First-principles data

hydrogen interstitial in melt-quenched amorphous InGaZnO<sub>4</sub> (3 K/ps) (realization no. 8 of the 168-atom cell) was studied in HISS + transition-state theory with r2SCAN prefactors (remark: a learned potential made the glass; the activation energy is too high, to judge by measurements), where its log10 of the defect diffusivity in cm²/s, charge +1, 100 °C equals -18.5, its log10 of the defect diffusivity in cm²/s, charge +1, 200 °C equals -15.1, its log10 of the defect diffusivity in cm²/s, charge +1, 300 °C equals -12.8 and its log10 of the defect diffusivity in cm²/s, charge +1, 400 °C equals -11.2.